First-principles data

Task: estimate the r²SCAN on HSE06 geometries result for a germanium substitutional on aluminum complexed with a hafnium substitutional on aluminum in wurtzite aluminum nitride (charge +1, spin 1/2, about C1 symmetry) (remark: this charge is never the stable one).
Answer: total net spin on aluminum atoms 0.14 electrons, total net spin on germanium atoms 0.23 electrons, total net spin on hafnium atoms 0.18 electrons and total net spin on nitrogen atoms 0.45 electrons